{"formula": "amorphous oxide of In and Zn in the atomic ratio 1:2", "case": "O atom (neighbours Zn at 1.94 Å (which has 4 O), Zn at 2.03 Å (3 O), In at 2.11 Å (5 O), Zn at 2.22 Å (5 O); 3.25 Å from the defect) at an O vacancy (charge 0; the missing O was bonded to 3 In and 2 Zn; nearest metals Zn at 1.6 Å, In at 1.9 Å, In at 2.4 Å, Zn at 2.4 Å and In at 2.7 Å), spectrum broadened by 1 eV, photon energies calibrated using the experimental ZnO peak", "xc": "LAK with a full core hole on r2SCAN geometries", "remark": "such values missed their lab check; a learned potential made the glass; includes a lasting rearrangement of the glass", "onset of the O K-edge absorption (where the cross-section reaches 0.25 Mb) [eV]": 531.27, "centroid of the O K-edge absorption (over 528 to 548 eV) [eV]": 538.52, "peak energy of the O K-edge absorption (1st of 2 peaks) [eV]": 534.5, "peak energy of the O K-edge absorption (2nd of 2 peaks) [eV]": 539.0}
{"formula": "amorphous oxide of In and Ga in the atomic ratio 1:5", "case": "O atom (neighbours Ga at 1.85 Å (which has 5 O), Ga at 1.87 Å (4 O), In at 2.16 Å (5 O)), defect-free quenched configuration #6, spectral broadening 1 eV, measured ZnO peak used as the energy calibration standard", "xc": "r2SCAN with a full core hole", "remark": "such values missed their lab check; a learned potential made the glass", "onset of the O K-edge absorption (where the cross-section reaches 0.25 Mb) [eV]": 532.94, "centroid of the O K-edge absorption (over 528 to 548 eV) [eV]": 538.69, "peak energy of the O K-edge absorption (1st of 4 peaks) [eV]": 534.6, "peak energy of the O K-edge absorption (2nd of 4 peaks) [eV]": 537.0, "peak energy of the O K-edge absorption (3rd of 4 peaks) [eV]": 540.9, "peak energy of the O K-edge absorption (4th of 4 peaks) [eV]": 545.3}
{"formula": "amorphous Ga-Zn oxide (Ga:Zn = 2:1)", "case": "O atom (neighbours Zn at 1.95 Å (which has 4 O), Ga at 2.02 Å (4 O), Zn at 2.05 Å (4 O), Zn at 2.12 Å (4 O); 3.97 Å from the defect) at an O vacancy (charge +2; the missing O was bonded to 3 Ga; nearest metals Ga at 2.5 Å, Ga at 3.3 Å, Zn at 3.3 Å, Zn at 3.4 Å and Ga at 3.5 Å), 1 eV broadening, energy scale calibrated to ZnO's measured peak", "xc": "LAK with a full core hole on r2SCAN geometries", "remark": "such values missed their lab check; a learned potential made the glass; includes a lasting rearrangement of the glass", "onset of the O K-edge absorption (where the cross-section reaches 0.25 Mb) [eV]": 532.20, "centroid of the O K-edge absorption (over 528 to 548 eV) [eV]": 538.38, "peak energy of the O K-edge absorption (1st of 3 peaks) [eV]": 533.8, "peak energy of the O K-edge absorption (2nd of 3 peaks) [eV]": 539.8, "peak energy of the O K-edge absorption (3rd of 3 peaks) [eV]": 544.5}
{"formula": "amorphous oxide of In and Zn in the atomic ratio 5:1", "case": "O atom (neighbours In at 2.19 Å (which has 5 O), In at 2.22 Å (5 O), In at 2.23 Å (5 O), In at 2.44 Å (6 O)), defect-free quenched configuration #4, spectral broadening 1 eV, measured ZnO peak used as the energy calibration standard", "xc": "r2SCAN with a full core hole", "remark": "such values missed their lab check; a learned potential made the glass", "onset of the O K-edge absorption (where the cross-section reaches 0.25 Mb) [eV]": 531.51, "centroid of the O K-edge absorption (over 528 to 548 eV) [eV]": 537.73, "peak energy of the O K-edge absorption (the only peak) [eV]": 534.0}
{"formula": "amorphous In-Ga-Zn-O (In:Ga:Zn = 5:1:6)", "case": "O atom (of a hydroxyl; neighbours In at 2.24 Å (which has 6 O), In at 2.28 Å (6 O), In at 2.34 Å (6 O); H at 0.996 Å; 1.0 Å from the defect) at interstitial H (charge +1; as a hydroxyl; nearest metals Zn at 2.4 Å, In at 2.5 Å, In at 2.6 Å, In at 2.7 Å and In at 3.0 Å), spectrum broadened by 1 eV, photon energies calibrated using the experimental ZnO peak", "xc": "r2SCAN with half a core hole", "remark": "such values missed their lab check; a learned potential made the glass; the structure isn't a minimum in HSE06", "onset of the O K-edge absorption (where the cross-section reaches 0.25 Mb) [eV]": 533.18, "centroid of the O K-edge absorption (over 528 to 548 eV) [eV]": 539.83, "peak energy of the O K-edge absorption (1st of 2 peaks) [eV]": 535.1, "peak energy of the O K-edge absorption (2nd of 2 peaks) [eV]": 540.4}
{"formula": "amorphous In-Ga-Zn-O (In:Ga:Zn = 4:2:3)", "case": "random O atom, non-defective", "xc": "r2SCAN with half a core hole", "remark": "such values missed their lab check; a learned potential made the glass", "onset of the O K-edge absorption (where the cross-section reaches 0.25 Mb, with 1 eV broadening, calibrated to ZnO's measured peak, mean over 48 sites) [eV]": 531.82, "onset of the O K-edge absorption (where the cross-section reaches 0.25 Mb, with 1 eV broadening, calibrated to ZnO's measured peak, lowest of 48 sites) [eV]": 530.92, "onset of the O K-edge absorption (where the cross-section reaches 0.25 Mb, with 1 eV broadening, calibrated to ZnO's measured peak, highest of 48 sites) [eV]": 533.00, "scatter (1σ) of the onset of the O K-edge absorption (over 48 sites) [eV]": 0.56, "onset of the O K-edge absorption (where the cross-section reaches 0.25 Mb, with 1 eV broadening, calibrated to ZnO's measured peak, mean over the 4 sites where it's bonded to 2 In and 1 Ga) [eV]": 531.69}
{"formula": "am-In2O3", "case": "O atom (neighbours In at 2.11 Å (which has 5 O), In at 2.18 Å (5 O), In at 2.27 Å (6 O), In at 2.27 Å (6 O); 2.71 Å from the defect) at an O vacancy (charge 0; the missing O was bonded to 4 In; nearest metals In at 2.0 Å, In at 2.1 Å, In at 2.3 Å, In at 2.8 Å and In at 3.4 Å), spectrum broadened by 1 eV, photon energies calibrated using the experimental ZnO peak", "xc": "LAK with a full core hole on r2SCAN geometries", "remark": "such values missed their lab check; a learned potential made the glass; the structure isn't a minimum in HSE06; it may ionize in a larger cell", "onset of the O K-edge absorption (where the cross-section reaches 0.25 Mb) [eV]": 531.38, "centroid of the O K-edge absorption (over 528 to 548 eV) [eV]": 537.97, "peak energy of the O K-edge absorption (1st of 2 peaks) [eV]": 533.6, "peak energy of the O K-edge absorption (2nd of 2 peaks) [eV]": 539.5}
{"formula": "amorphous oxide of In and Ga in the atomic ratio 1:1", "case": "O atom (neighbours Ga at 1.95 Å (which has 6 O), Ga at 2.00 Å (5 O), Ga at 2.02 Å (5 O), In at 2.33 Å (6 O)), defect-free quenched configuration #5, spectral broadening 1 eV, measured ZnO peak used as the energy calibration standard", "xc": "LAK with a full core hole on r2SCAN geometries", "remark": "such values missed their lab check; a learned potential made the glass", "onset of the O K-edge absorption (where the cross-section reaches 0.25 Mb) [eV]": 532.61, "centroid of the O K-edge absorption (over 528 to 548 eV) [eV]": 538.74, "peak energy of the O K-edge absorption (1st of 3 peaks) [eV]": 534.8, "peak energy of the O K-edge absorption (2nd of 3 peaks) [eV]": 537.0, "peak energy of the O K-edge absorption (3rd of 3 peaks) [eV]": 540.1}
{"formula": "amorphous In-Ga-Zn oxide (In:Ga:Zn = 1:4:1)", "case": "O atom (neighbours Ga at 1.83 Å (which has 4 O), Ga at 1.87 Å (4 O), In at 2.21 Å (6 O)), defect-free, quenched sample 4, 1 eV broadening, energy scale calibrated to ZnO's measured peak", "xc": "LAK with a full core hole on r2SCAN geometries", "remark": "such values missed their lab check; a learned potential made the glass", "onset of the O K-edge absorption (where the cross-section reaches 0.25 Mb) [eV]": 532.57, "centroid of the O K-edge absorption (over 528 to 548 eV) [eV]": 538.51, "peak energy of the O K-edge absorption (1st of 3 peaks) [eV]": 533.7, "peak energy of the O K-edge absorption (2nd of 3 peaks) [eV]": 536.1, "peak energy of the O K-edge absorption (3rd of 3 peaks) [eV]": 537.9}
{"formula": "non-crystalline InGaZnO4 formed by cooling at 270 kelvin per picosecond", "case": "O atom (neighbours Ga at 1.78 Å (which has 4 O), Ga at 1.95 Å (5 O), Ga at 1.96 Å (5 O)), defect-free quenched configuration #7, spectral broadening 1 eV, measured ZnO peak used as the energy calibration standard", "xc": "LAK with a full core hole on r2SCAN geometries", "remark": "such values missed their lab check; a learned potential made the glass", "onset of the O K-edge absorption (where the cross-section reaches 0.25 Mb) [eV]": 532.44, "centroid of the O K-edge absorption (over 528 to 548 eV) [eV]": 538.80, "peak energy of the O K-edge absorption (1st of 4 peaks) [eV]": 535.2, "peak energy of the O K-edge absorption (2nd of 4 peaks) [eV]": 537.8, "peak energy of the O K-edge absorption (3rd of 4 peaks) [eV]": 540.2, "peak energy of the O K-edge absorption (4th of 4 peaks) [eV]": 544.0}
{"formula": "amorphous Ga2O3", "case": "O atom (neighbours Ga at 1.85 Å (which has 4 O), Ga at 1.88 Å (5 O), Ga at 2.01 Å (5 O)), defect-free, quenched sample 8, 1 eV broadening, energy scale calibrated to ZnO's measured peak", "xc": "r2SCAN with half a core hole", "remark": "such values missed their lab check; a learned potential made the glass", "onset of the O K-edge absorption (where the cross-section reaches 0.25 Mb) [eV]": 533.34, "centroid of the O K-edge absorption (over 528 to 548 eV) [eV]": 539.06, "peak energy of the O K-edge absorption (1st of 2 peaks) [eV]": 536.0, "peak energy of the O K-edge absorption (2nd of 2 peaks) [eV]": 539.8}
{"formula": "amorphous In-Ga-Zn-O (In:Ga:Zn = 1:1:2)", "case": "O atom (neighbours Zn at 1.83 Å (which has 4 O), Zn at 1.90 Å (4 O), In at 2.04 Å (5 O)), defect-free quenched configuration #6, spectral broadening 1 eV, measured ZnO peak used as the energy calibration standard", "xc": "r2SCAN with a full core hole", "remark": "such values missed their lab check; a learned potential made the glass", "onset of the O K-edge absorption (where the cross-section reaches 0.25 Mb) [eV]": 532.06, "centroid of the O K-edge absorption (over 528 to 548 eV) [eV]": 538.25, "peak energy of the O K-edge absorption (1st of 2 peaks) [eV]": 536.0, "peak energy of the O K-edge absorption (2nd of 2 peaks) [eV]": 542.1}
{"formula": "amorphous In-Ga-Zn oxide (In:Ga:Zn = 1:1:4)", "case": "O atom (neighbours Ga at 1.96 Å (which has 4 O), Zn at 1.97 Å (4 O), Zn at 2.14 Å (4 O), Zn at 2.14 Å (4 O); 1.78 Å from the defect) at an O vacancy (charge +2; the missing O was bonded to 1 Ga and 3 Zn; nearest metals Ga at 1.8 Å, Zn at 2.0 Å, Zn at 2.3 Å, Zn at 2.5 Å and Ga at 2.9 Å), 1 eV broadening, energy scale calibrated to ZnO's measured peak", "xc": "r2SCAN with half a core hole", "remark": "such values missed their lab check; a learned potential made the glass", "onset of the O K-edge absorption (where the cross-section reaches 0.25 Mb) [eV]": 531.81, "centroid of the O K-edge absorption (over 528 to 548 eV) [eV]": 538.55, "peak energy of the O K-edge absorption (1st of 3 peaks) [eV]": 534.7, "peak energy of the O K-edge absorption (2nd of 3 peaks) [eV]": 537.2, "peak energy of the O K-edge absorption (3rd of 3 peaks) [eV]": 539.6}
{"formula": "amorphous Ga-Zn oxide (Ga:Zn = 1:1)", "case": "O atom (neighbours Ga at 1.82 Å (which has 4 O), Ga at 1.83 Å (4 O), Zn at 1.93 Å (4 O)), defect-free, quenched sample 5, 1 eV broadening, energy scale calibrated to ZnO's measured peak", "xc": "r2SCAN with half a core hole", "remark": "such values missed their lab check; a learned potential made the glass", "onset of the O K-edge absorption (where the cross-section reaches 0.25 Mb) [eV]": 533.05, "centroid of the O K-edge absorption (over 528 to 548 eV) [eV]": 539.23, "peak energy of the O K-edge absorption (1st of 2 peaks) [eV]": 536.5, "peak energy of the O K-edge absorption (2nd of 2 peaks) [eV]": 538.4}
{"formula": "amorphous oxide of In and Zn in the atomic ratio 1:5", "case": "O atom (neighbours Zn at 1.93 Å (which has 4 O), Zn at 1.99 Å (4 O), Zn at 2.04 Å (4 O), Zn at 2.07 Å (5 O)), defect-free quenched configuration #2, spectral broadening 1 eV, measured ZnO peak used as the energy calibration standard", "xc": "LAK with a full core hole on r2SCAN geometries", "remark": "such values missed their lab check; a learned potential made the glass", "onset of the O K-edge absorption (where the cross-section reaches 0.25 Mb) [eV]": 531.72, "centroid of the O K-edge absorption (over 528 to 548 eV) [eV]": 538.49, "peak energy of the O K-edge absorption (1st of 4 peaks) [eV]": 534.6, "peak energy of the O K-edge absorption (2nd of 4 peaks) [eV]": 536.4, "peak energy of the O K-edge absorption (3rd of 4 peaks) [eV]": 540.8, "peak energy of the O K-edge absorption (4th of 4 peaks) [eV]": 545.4}
{"formula": "amorphous oxide of Ga and Zn in the atomic ratio 1:5", "case": "O atom (neighbours Ga at 1.84 Å (which has 4 O), Zn at 1.94 Å (4 O), Zn at 2.08 Å (5 O), Zn at 2.32 Å (5 O)), defect-free quenched configuration #3, spectral broadening 1 eV, measured ZnO peak used as the energy calibration standard", "xc": "LAK with a full core hole on r2SCAN geometries", "remark": "such values missed their lab check; a learned potential made the glass", "onset of the O K-edge absorption (where the cross-section reaches 0.25 Mb) [eV]": 531.91, "centroid of the O K-edge absorption (over 528 to 548 eV) [eV]": 538.37, "peak energy of the O K-edge absorption (1st of 2 peaks) [eV]": 534.5, "peak energy of the O K-edge absorption (2nd of 2 peaks) [eV]": 538.8}
{"formula": "amorphous oxide of Ga and Zn in the atomic ratio 1:2", "case": "mean spectrum of 8 random O atoms, defect-free quenched configuration #2, spectral broadening 1 eV, measured ZnO peak used as the energy calibration standard", "xc": "LAK with a full core hole on r2SCAN geometries", "remark": "such values missed their lab check; a learned potential made the glass", "onset of the O K-edge absorption (where the cross-section reaches 0.25 Mb) [eV]": 532.28, "centroid of the O K-edge absorption (over 528 to 548 eV) [eV]": 538.59, "peak energy of the O K-edge absorption (the only peak) [eV]": 534.4}
{"formula": "amorphous In-Ga-Zn-O (In:Ga:Zn = 2:1:3)", "case": "O atom (neighbours Zn at 2.05 Å (which has 4 O), Zn at 2.06 Å (4 O), In at 2.14 Å (6 O), In at 2.16 Å (6 O)), defect-free quenched configuration #4, spectral broadening 1 eV, measured ZnO peak used as the energy calibration standard", "xc": "LAK with a full core hole on r2SCAN geometries", "remark": "such values missed their lab check; a learned potential made the glass", "onset of the O K-edge absorption (where the cross-section reaches 0.25 Mb) [eV]": 531.88, "centroid of the O K-edge absorption (over 528 to 548 eV) [eV]": 538.30, "peak energy of the O K-edge absorption (1st of 3 peaks) [eV]": 533.8, "peak energy of the O K-edge absorption (2nd of 3 peaks) [eV]": 537.6, "peak energy of the O K-edge absorption (3rd of 3 peaks) [eV]": 541.4}
{"formula": "amorphous In-Ga-Zn-O (In:Ga:Zn = 2:1:2)", "case": "O atom (neighbours Ga at 1.84 Å (which has 4 O), Zn at 2.01 Å (4 O), Zn at 2.07 Å (4 O), In at 2.21 Å (6 O)), defect-free quenched configuration #6, spectral broadening 1 eV, measured ZnO peak used as the energy calibration standard", "xc": "r2SCAN with half a core hole", "remark": "such values missed their lab check; a learned potential made the glass", "onset of the O K-edge absorption (where the cross-section reaches 0.25 Mb) [eV]": 532.89, "centroid of the O K-edge absorption (over 528 to 548 eV) [eV]": 538.91, "peak energy of the O K-edge absorption (1st of 2 peaks) [eV]": 535.6, "peak energy of the O K-edge absorption (2nd of 2 peaks) [eV]": 537.9}
{"formula": "amorphous In-Ga-Zn-O (In:Ga:Zn = 3:2:1)", "case": "O atom (of a hydroxyl; neighbours Zn at 2.01 Å (which has 4 O), Ga at 2.03 Å (5 O), Zn at 2.12 Å (4 O); H at 0.992 Å; 0.99 Å from the defect) at interstitial H (charge +1; as a hydroxyl; nearest metals Ga at 2.4 Å, Zn at 2.4 Å, Zn at 2.6 Å, In at 2.6 Å and In at 2.7 Å), spectrum broadened by 1 eV, photon energies calibrated using the experimental ZnO peak", "xc": "r2SCAN with half a core hole", "remark": "such values missed their lab check; a learned potential made the glass", "onset of the O K-edge absorption (where the cross-section reaches 0.25 Mb) [eV]": 533.65, "centroid of the O K-edge absorption (over 528 to 548 eV) [eV]": 540.67, "peak energy of the O K-edge absorption (1st of 2 peaks) [eV]": 537.0, "peak energy of the O K-edge absorption (2nd of 2 peaks) [eV]": 541.0}
{"formula": "amorphous In-Ga-Zn-O (In:Ga:Zn = 3:1:2)", "case": "O atom (neighbours Ga at 1.83 Å (which has 4 O), Zn at 1.97 Å (4 O), In at 2.05 Å (5 O), Zn at 2.42 Å (6 O)), defect-free quenched configuration #6, spectral broadening 1 eV, measured ZnO peak used as the energy calibration standard", "xc": "r2SCAN with a full core hole", "remark": "such values missed their lab check; a learned potential made the glass", "onset of the O K-edge absorption (where the cross-section reaches 0.25 Mb) [eV]": 532.16, "centroid of the O K-edge absorption (over 528 to 548 eV) [eV]": 538.73, "peak energy of the O K-edge absorption (1st of 2 peaks) [eV]": 535.4, "peak energy of the O K-edge absorption (2nd of 2 peaks) [eV]": 541.1}
{"formula": "amorphous In-Zn oxide (In:Zn = 1:3)", "case": "O atom (neighbours Zn at 1.94 Å (which has 4 O), Zn at 1.96 Å (4 O), In at 2.10 Å (5 O), Zn at 2.15 Å (4 O)), defect-free, quenched sample 6, 1 eV broadening, energy scale calibrated to ZnO's measured peak", "xc": "LAK with a full core hole on r2SCAN geometries", "remark": "such values missed their lab check; a learned potential made the glass", "onset of the O K-edge absorption (where the cross-section reaches 0.25 Mb) [eV]": 531.77, "centroid of the O K-edge absorption (over 528 to 548 eV) [eV]": 538.45, "peak energy of the O K-edge absorption (1st of 4 peaks) [eV]": 534.7, "peak energy of the O K-edge absorption (2nd of 4 peaks) [eV]": 537.0, "peak energy of the O K-edge absorption (3rd of 4 peaks) [eV]": 541.1, "peak energy of the O K-edge absorption (4th of 4 peaks) [eV]": 546.8}
{"formula": "amorphous In-Ga-Zn-O (In:Ga:Zn = 5:1:3)", "case": "O atom (neighbours Ga at 1.90 Å (which has 4 O), Zn at 1.91 Å (4 O), In at 2.13 Å (6 O), Ga at 2.25 Å (5 O)), defect-free quenched configuration #6, spectral broadening 1 eV, measured ZnO peak used as the energy calibration standard", "xc": "r2SCAN with half a core hole", "remark": "such values missed their lab check; a learned potential made the glass", "onset of the O K-edge absorption (where the cross-section reaches 0.25 Mb) [eV]": 532.51, "centroid of the O K-edge absorption (over 528 to 548 eV) [eV]": 538.98, "peak energy of the O K-edge absorption (1st of 3 peaks) [eV]": 534.7, "peak energy of the O K-edge absorption (2nd of 3 peaks) [eV]": 537.7, "peak energy of the O K-edge absorption (3rd of 3 peaks) [eV]": 545.9}
{"formula": "amorphous In-Ga-Zn oxide (In:Ga:Zn = 4:1:1)", "case": "O atom (neighbours Ga at 1.88 Å (which has 4 O), In at 2.20 Å (5 O), In at 2.22 Å (6 O), In at 2.32 Å (6 O)), defect-free, quenched sample 7, 1 eV broadening, energy scale calibrated to ZnO's measured peak", "xc": "LAK with a full core hole on r2SCAN geometries", "remark": "such values missed their lab check; a learned potential made the glass", "onset of the O K-edge absorption (where the cross-section reaches 0.25 Mb) [eV]": 532.39, "centroid of the O K-edge absorption (over 528 to 548 eV) [eV]": 538.21, "peak energy of the O K-edge absorption (1st of 3 peaks) [eV]": 534.0, "peak energy of the O K-edge absorption (2nd of 3 peaks) [eV]": 536.0, "peak energy of the O K-edge absorption (3rd of 3 peaks) [eV]": 540.5}
{"formula": "amorphous In-Ga-Zn-O (In:Ga:Zn = 1:2:1)", "case": "O atom (neighbours Ga at 1.84 Å (which has 4 O), Zn at 1.93 Å (4 O), Zn at 1.96 Å (4 O)), defect-free quenched configuration #8, spectral broadening 1 eV, measured ZnO peak used as the energy calibration standard", "xc": "LAK with a full core hole on r2SCAN geometries", "remark": "such values missed their lab check; a learned potential made the glass", "onset of the O K-edge absorption (where the cross-section reaches 0.25 Mb) [eV]": 532.14, "centroid of the O K-edge absorption (over 528 to 548 eV) [eV]": 538.58, "peak energy of the O K-edge absorption (1st of 3 peaks) [eV]": 533.9, "peak energy of the O K-edge absorption (2nd of 3 peaks) [eV]": 537.3, "peak energy of the O K-edge absorption (3rd of 3 peaks) [eV]": 547.1}
{"formula": "amorphous In-Ga oxide (In:Ga = 1:2)", "case": "O atom (neighbours Ga at 1.82 Å (which has 4 O), In at 2.06 Å (5 O), In at 2.12 Å (6 O)), defect-free, quenched sample 6, 1 eV broadening, energy scale calibrated to ZnO's measured peak", "xc": "r2SCAN with half a core hole", "remark": "such values missed their lab check; a learned potential made the glass", "onset of the O K-edge absorption (where the cross-section reaches 0.25 Mb) [eV]": 532.12, "centroid of the O K-edge absorption (over 528 to 548 eV) [eV]": 538.79, "peak energy of the O K-edge absorption (1st of 2 peaks) [eV]": 535.4, "peak energy of the O K-edge absorption (2nd of 2 peaks) [eV]": 538.6}
{"formula": "amorphous oxide of In and Zn in the atomic ratio 2:1", "case": "O atom (of a hydroxyl; neighbours Zn at 2.00 Å (which has 4 O), In at 2.18 Å (6 O), In at 2.26 Å (6 O); H at 1.011 Å; 1.01 Å from the defect) at interstitial H (charge +1; as a hydroxyl; nearest metals Zn at 2.3 Å, In at 2.6 Å, In at 2.7 Å, In at 2.8 Å and In at 2.8 Å), spectrum broadened by 1 eV, photon energies calibrated using the experimental ZnO peak", "xc": "LAK with a full core hole on r2SCAN geometries", "remark": "such values missed their lab check; a learned potential made the glass", "onset of the O K-edge absorption (where the cross-section reaches 0.25 Mb) [eV]": 533.65, "centroid of the O K-edge absorption (over 528 to 548 eV) [eV]": 539.64, "peak energy of the O K-edge absorption (1st of 2 peaks) [eV]": 536.1, "peak energy of the O K-edge absorption (2nd of 2 peaks) [eV]": 540.0}
{"formula": "amorphous In-Ga-Zn-O (In:Ga:Zn = 2:2:1)", "case": "O atom (neighbours Ga at 1.83 Å (which has 4 O), Zn at 1.99 Å (4 O), In at 2.18 Å (6 O)), defect-free quenched configuration #8, spectral broadening 1 eV, measured ZnO peak used as the energy calibration standard", "xc": "LAK with a full core hole on r2SCAN geometries", "remark": "such values missed their lab check; a learned potential made the glass", "onset of the O K-edge absorption (where the cross-section reaches 0.25 Mb) [eV]": 531.80, "centroid of the O K-edge absorption (over 528 to 548 eV) [eV]": 538.41, "peak energy of the O K-edge absorption (1st of 2 peaks) [eV]": 535.3, "peak energy of the O K-edge absorption (2nd of 2 peaks) [eV]": 538.4}
{"formula": "amorphous oxide of In and Ga in the atomic ratio 2:1", "case": "O atom (neighbours Ga at 1.85 Å (which has 4 O), In at 2.19 Å (5 O), In at 2.20 Å (6 O), In at 2.39 Å (6 O); 2.52 Å from the defect) at an O vacancy (charge +2; the missing O was bonded to 3 In; nearest metals In at 1.8 Å, In at 2.1 Å, In at 2.5 Å, In at 3.3 Å and Ga at 3.3 Å), spectrum broadened by 1 eV, photon energies calibrated using the experimental ZnO peak", "xc": "r2SCAN with a full core hole", "remark": "such values missed their lab check; a learned potential made the glass; includes a lasting rearrangement of the glass", "onset of the O K-edge absorption (where the cross-section reaches 0.25 Mb) [eV]": 532.06, "centroid of the O K-edge absorption (over 528 to 548 eV) [eV]": 538.50, "peak energy of the O K-edge absorption (1st of 3 peaks) [eV]": 533.4, "peak energy of the O K-edge absorption (2nd of 3 peaks) [eV]": 538.7, "peak energy of the O K-edge absorption (3rd of 3 peaks) [eV]": 541.4}
{"formula": "amorphous In-Ga-Zn-O (In:Ga:Zn = 2:3:1)", "case": "O atom (neighbours Zn at 1.92 Å (which has 4 O), Ga at 1.95 Å (4 O), In at 2.19 Å (5 O), In at 2.46 Å (6 O); 2.85 Å from the defect) at an O vacancy (charge 0; the missing O was bonded to 1 In and 2 Ga; nearest metals Ga at 1.6 Å, In at 1.7 Å, Ga at 2.2 Å, Zn at 2.9 Å and In at 3.1 Å), spectrum broadened by 1 eV, photon energies calibrated using the experimental ZnO peak", "xc": "LAK with a full core hole on r2SCAN geometries", "remark": "such values missed their lab check; a learned potential made the glass", "onset of the O K-edge absorption (where the cross-section reaches 0.25 Mb) [eV]": 531.94, "centroid of the O K-edge absorption (over 528 to 548 eV) [eV]": 538.02, "peak energy of the O K-edge absorption (1st of 3 peaks) [eV]": 533.0, "peak energy of the O K-edge absorption (2nd of 3 peaks) [eV]": 536.1, "peak energy of the O K-edge absorption (3rd of 3 peaks) [eV]": 540.7}
{"formula": "amorphous In-Ga-Zn-O (In:Ga:Zn = 1:3:2)", "case": "O atom (neighbours Ga at 1.86 Å (which has 4 O), Zn at 1.94 Å (4 O), In at 2.14 Å (5 O)), defect-free quenched configuration #5, spectral broadening 1 eV, measured ZnO peak used as the energy calibration standard", "xc": "LAK with a full core hole on r2SCAN geometries", "remark": "such values missed their lab check; a learned potential made the glass", "onset of the O K-edge absorption (where the cross-section reaches 0.25 Mb) [eV]": 531.93, "centroid of the O K-edge absorption (over 528 to 548 eV) [eV]": 538.32, "peak energy of the O K-edge absorption (1st of 4 peaks) [eV]": 533.4, "peak energy of the O K-edge absorption (2nd of 4 peaks) [eV]": 538.0, "peak energy of the O K-edge absorption (3rd of 4 peaks) [eV]": 543.9, "peak energy of the O K-edge absorption (4th of 4 peaks) [eV]": 546.2}
{"formula": "amorphous In-Ga-Zn oxide (In:Ga:Zn = 3:1:1)", "case": "O atom (neighbours Ga at 1.87 Å (which has 4 O), In at 2.18 Å (5 O), In at 2.26 Å (3 O), In at 2.34 Å (6 O); 2.45 Å from the defect) at an O vacancy (charge 0; the missing O was bonded to 2 In and 1 Ga; nearest metals In at 1.4 Å, Ga at 1.8 Å, In at 2.9 Å, In at 3.3 Å and Zn at 3.5 Å), 1 eV broadening, energy scale calibrated to ZnO's measured peak", "xc": "r2SCAN with half a core hole", "remark": "such values missed their lab check; a learned potential made the glass; includes a lasting rearrangement of the glass", "onset of the O K-edge absorption (where the cross-section reaches 0.25 Mb) [eV]": 531.35, "centroid of the O K-edge absorption (over 528 to 548 eV) [eV]": 538.74, "peak energy of the O K-edge absorption (1st of 5 peaks) [eV]": 534.2, "peak energy of the O K-edge absorption (2nd of 5 peaks) [eV]": 536.6, "peak energy of the O K-edge absorption (3rd of 5 peaks) [eV]": 539.0, "peak energy of the O K-edge absorption (4th of 5 peaks) [eV]": 542.3}